We ran MS-PBEl on the (010) facet of Ti$_{2}$In (Cmcm) (14.4-Å-thick slab) and found that its work function is 4.08 eV.
We ran HSE on the (11-20) facet of Ag$_{4}$CuIn (P3m1) (4.4-Å-thick slab) (remark: doubtful) and found that its work function is 4.36 eV.
We ran r2SCAN+D3(BJ)-ATM on the (001) facet of Sc$_{4}$CSn$_{2}$ (I4/mmm) (22.2-Å-thick slab) and found that its work function is 3.58 eV.
We ran HSE on the (001) surface of YCu3P2 (C2/m) (12.7 Å film) and found that its work function is 2.58 eV.
When the (10-10) surface of Sc3Cu3SiGe2 (P-62m) (11.1 Å film) is calculated with GGA-PBEsol, the work function is 3.24 eV.
When the (110) facet of Mg$_{2}$Y$_{3}$In (P4/mmm) (10.6-Å-thick slab) is calculated with AM05, the work function is 3.06 eV.
We ran r2SCAN+rVV10 on the (10-11) facet of Co$_{2}$AgSn$_{4}$ (R-3m) (10.7-Å-thick slab) and found that its work function is 4.48 eV.
We ran HSE on the (10-10) facet of Ir$_{2}$B$_{3}$ (P6$_{3}$/mmc) (8.0-Å-thick slab) and found that its work function is 5.26 eV.
When the (001) surface of Nb6Mo5Cu (Immm) (6.7 Å film) is calculated with GGA-PBEsol, the work function is 4.93 eV.
When the (110) facet of Rh$_{2}$ZnGe (P4/mmm) (8.5-Å-thick slab) is calculated with HSE, the work function is 4.73 eV.
When the (001) facet of Ag$_{2}$Cu (P4/nmm) (11.1-Å-thick slab) is calculated with DFT-LDA, the work function is 4.75 eV.
We ran r²SCAN on the (010) surface of Zr2Ti3N5 (Immm) (6.6 Å film) and found that its work function is 2.48 eV.
We ran BLYP on the (110) surface of WFe2Al (P4/mmm) (8.1 Å film) and found that its work function is 4.08 eV.
When the (110) surface of Pt3Zn2 (P4/mmm) (4.0 Å film) is calculated with r²SCAN, the work function is 5.20 eV.
When the (010) facet of Pd$_{4}$Cu$_{3}$In$_{2}$ (C2/m) (6.0-Å-thick slab) is calculated with GGA-PBEsol, the work function is 4.73 eV.
We ran mBEEF on a (001) film of Ir2Ni (about 12 Å thick ({110} on the underlying cubic axes)) and found that its work function is 4.80 eV.